Simulation summary

compound & case & theory & remark & result \\
\hline
α-cristobalite SiO$_2$(101) slab terminated by 4.9 single Si–OH groups per nm² of surface & etch step (*O)3Si(NH2) + H2O(g) → (*O)2Si(NH2)(OH) + *OH (H2O breaking the Si-O back bond), computational cell spanning 1.63 nm² in the surface plane & transition-state theory on HSE06-D3(BJ)//r2SCAN+rVV10 with a ωB97M-V cluster correction & r2SCAN+rVV10 missed its lab check on barriers & log10 of the rate of crossing the barrier in s⁻¹ (from the gas at 1 Torr, per free site, 25 °C) -18.0; log10 of the rate of crossing the barrier in s⁻¹ (from the gas at 1 Torr, per free site, 250 °C) -9.6; log10 of the rate of crossing the barrier in s⁻¹ (from the gas at 1 Torr, per free site, 600 °C) -5.1; log10 of the rate constant of crossing the barrier in s⁻¹ (from the adsorbed state, 25 °C) -15.2; log10 of the rate constant of crossing the barrier in s⁻¹ (from the adsorbed state, 250 °C) -3.6; log10 of the rate constant of crossing the barrier in s⁻¹ (from the adsorbed state, 600 °C) 2.5 \\
Cl-covered Si(001)-2×1, strained by −1.5% in its plane & reaction H(g) + Cl* → HCl(g) (abstraction by a radical) at a surface Si atom, cell cross-section 2.29 nm² parallel to the surface & transition-state theory on HSE06-D3(BJ)//r2SCAN+rVV10 with a ωB97M-V cluster correction & r2SCAN+rVV10 missed its lab check on barriers & log10 of the rate of crossing the barrier in s⁻¹ (from the gas at 1 Torr, per free site, 400 °C) 1.8; log10 of the rate of crossing the barrier in s⁻¹ (from the gas at 1 Torr, per free site, 600 °C) 2.8; log10 of the rate of crossing the barrier in s⁻¹ (from the gas at 1 Torr, per free site, 800 °C) 3.4; log10 of the rate of crossing the barrier in s⁻¹ (from the gas at 1 Torr, per free site, 1000 °C) 3.8 \\